Simulation summary

* rhombohedral barium titanium oxide, Ba-site Y: DFT-HSE06 distance between Y and its nearest neighbor O in the +1 charge state 2.26 Å, Y displacement from the ideal lattice site, charge state +1 0.54 Å, distance between Y and its nearest neighbor O in the 0 charge state 2.26 Å, Y displacement from the ideal lattice site, charge state 0 0.55 Å